First-principles data

| Crystal | Symmetry | Case | Method | Remark | Result |
|---|---|---|---|---|---|
| low-density a-InGaZnO4 model with ρ = 4.75 g·cm⁻³ | - | In atom (neighbours O at 2.09, 2.09, 2.14, 2.16 and 2.52 Å; nearest metal Ga at 3.12 Å; 2.36 Å from the defect) at an O vacancy holding one H (charge 0; as H on metal; the missing O was bonded to 2 In and 1 Ga; nearest metals Ga at 1.8 Å, In at 2.2 Å, In at 2.4 Å, Ga at 3.3 Å and Zn at 3.3 Å) | HSE06 on r2SCAN geometries | a learned potential made the glass; it may ionize in a larger cell; this form is never the stable one in HSE06 | net s spin on the atom (in its PAW sphere) 0.031 electrons; net p spin on the atom (in its PAW sphere) 0.010 electrons; net d spin on the atom (in its PAW sphere) 0.002 electrons |
| borophosphosilicate glass with three B and two P to 14 Si (modelled as Si28B6P4O75) | - | reaction P-O + H2 → P-H + H-O of one molecule with one P-O bond, at one 1.56 Å bond picked as typical, with the attacked P bonded to 4 O, and the leaving O to 1 P and 1 Si at an angle of 143° to the bond, before the molecule comes | r2SCAN+rVV10 | the glass is a bond-switching model | Bader charge of the attacked P 3.77 e; Bader charge of the leaving O -1.62 e |
| hydroxylated monoclinic ZrO2(-111), with 4.5 bridging OH per nm² | - | reaction O-[C3H9Si]* + MoCl5 → O-MoCl4* + [C3H9Si]Cl at a full inhibitor layer of (dimethylamino)trimethylsilane (bound by SiMe3(NMe2) + H* → SiC3H9* + C2H7N; 3.0 per nm²), 1.33 nm² cell | HSE06-D3(BJ)//r2SCAN+rVV10 | not checked against measurements; a surface atom is drawn up, over an unknown barrier; other bonds change too | reaction energy (from the separated reactants to the adsorbed products) -1.95 eV; reaction energy (from the separated reactants to the separated products) -1.57 eV |
| single Ag atom on freestanding h-BN monolayer with a 21.8° tilt grain boundary of pentagon-heptagon (5-7) pairs containing N-N bonds | - | - | HSE06+rVV10 on r2SCAN+rVV10 geometries | the same calculation in r2SCAN+rVV10 missed its lab check | binding energy (at its deepest site, against the free atom, positive if bound) 0.21 eV; energy relative to the free atom (at the transition state for passing through) 5.25 eV; energy relative to an adatom on the pristine sheet (at its deepest site) -0.03 eV; energy relative to an adatom on the pristine sheet (at the transition state for passing through) 5.42 eV |
| amorphous HfO2 with 6.7 OH/nm² | - | reaction O-H* + HfI4 → O-HfI3* + HI at a full inhibitor layer of bis(dimethylamino)dimethylsilane (bound by SiMe2(NMe2)2 + H* → SiC4H12N* + C2H7N; 1.7 per nm²), 1.19 nm² cell | r2SCAN+rVV10 | not checked against measurements; one patch of a glass that a learned potential made; other bonds change too | reaction energy (from the separated reactants to the adsorbed products) -2.75 eV |
| bare TiN(100) | - | O atom (bonded to C, and to Ti of the surface; O-C 1.17 Å, O-surface Ti 2.50 Å) of intact adsorbed tricarbonyl(2,3-dimethylbutadiene)ruthenium, coverage 0.86 per nm² | PBEsol ΔSCF on r2SCAN+rVV10 geometries | not checked against measurements | core-level O 1s binding-energy shift (relative to O bonded to C in gaseous Ru(dmbd)(CO)3, after adding the adsorbate-free surface's work function) -2.89 eV |
| In2O3 with an amorphous structure | - | O atom (bonded to 4 In at 2.13 to 2.28 Å), defect-free, quenched sample 2 | r²SCAN | such values missed their lab check; a learned potential made the glass | quadrupole coupling C_Q of ¹⁷O -1.50 MHz; field-gradient asymmetry η 0.69 |
| BaPdSb2 | Cmcm, #63 | r2SCAN structure, axes a < c < b | HSE06 | without dispersion, so weakly bound layers or chains may lie too far apart | product ρλ of resistivity and mean free path (constant mean free path, along a) 27.1 ×10⁻¹⁶ Ω m²; product ρλ of resistivity and mean free path (constant mean free path, along b) 73.3 ×10⁻¹⁶ Ω m²; product ρλ of resistivity and mean free path (constant mean free path, along c) 20.0 ×10⁻¹⁶ Ω m²; product ρλ of resistivity and mean free path (constant mean free path, from the conductivity's mean over directions) 29.8 ×10⁻¹⁶ Ω m² |